Calculated properties

According to PBEsol, a (10-10)-oriented surface of Hf2ZrCN2 (P-3m1) (film thickness 5.6 Å) (remark: doubtful: it includes the strain energy of another functional's geometry) has a surface energy per unit area of 3.13 J m-2. At the PBE level, a (010)-oriented surface of MgPbS2 (Pmmn) (film thickness 14.2 Å) (remark: doubtful: it includes the strain energy of another functional's geometry) shows a surface energy per unit area of 0.21 J m-2. At the MACE-MPA-0 (machine-learned potential) level, a (100)-oriented surface of Sr2ZrTiO6 (I4/m) (film thickness 8.5 Å) shows a surface energy per unit area of 0.95 J m-2. At the LDA level, a (110)-oriented surface of fluorite-type Al2Cu (Fm-3m) (film thickness 10.1 Å) (remark: doubtful: it includes the strain energy of another functional's geometry) shows a surface energy per unit area of 1.50 J m-2. At the PET-OMat-S (machine-learned potential) level, a (100)-oriented surface of LaNiGa2 (Cmmm) (film thickness 8.5 Å) shows a surface energy per unit area of 1.00 J m-2. According to SevenNet-0 (machine-learned potential), a (010)-oriented surface of BaSrF2I2 (P21/m) (film thickness 9.1 Å) has a surface energy per unit area of 0.24 J m-2. According to PBEsol, a (11-20)-oriented surface of BaSrHgAs2 (P3m1) (film thickness 4.6 Å) has a surface energy per unit area of 0.51 J m-2. According to r2SCAN, the (100) surface of ThPt2Si2 (P4/nmm) (8.5 Å film) has a surface energy per unit area of 1.53 J m-2.